Calculated properties

| Formula | Symmetry | measured | Theory | Result |
|---|---|---|---|---|
| trigonal Pt₉MgAl₂ | P3̄m1 | - | DFT-r2SCAN | bulk modulus K 232 GPa |
| polar orthorhombic HfO₂ | Pca2₁ | HfO2 (phase not stated): density 10.2 g/cm³ | DFT-r2SCAN | lattice constant a 5.247 Å; unit cell dimension b 5.030 Å; length of lattice vector c 5.059 Å; density ρ 10.47 g/cc; mean nearest-neighbour distance 2.060 Å |